| formula | symmetry | system | theory | remark | density of states within about 0.2 eV of the Fermi energy [states/eV per atom] |
|---|---|---|---|---|---|
| MnPd | P4/mmm | at 3 GPa | PBEsol+SOC | not the ground state; doubtful: the average over energy may be far from the value at the Fermi level itself, and can even change the other way | 0.507 |